Simulation summary

[DFT (PBEsol)] yttrium lutetium fluoride YLuF6 (Fm-3m, cubic), neutral F vacancy, 32 atoms/cell: mean outward shift of the defect site's first shell of neighbours = -0.021 Å, largest shift of a host atom = 0.039 Å
[r2SCAN meta-GGA] La2Rh4ZnGa3 (P-4m2), neutral Ga vacancy (4-fold site), 30-atom cell (remark: doubtful: the cell's symmetry or starting geometry may have kept it from a lower structure): mean outward shift of the defect site's first shell of neighbours = -0.585 Å, largest shift of a host atom = 0.606 Å
[DFT (PBEsol)] WFeIr6 intermetallic (P4/mmm, tetragonal), neutral Ir antisite on the Fe site, 32 atoms/cell: mean outward shift of the defect site's first shell of neighbours = 0.007 Å, largest shift of a host atom = 0.007 Å
[r2SCAN meta-GGA] La8P4S3 (C2/m), neutral La vacancy (next to 3 P and 3 S), 30-atom cell: mean outward shift of the defect site's first shell of neighbours = 0.067 Å, largest shift of a host atom = 0.075 Å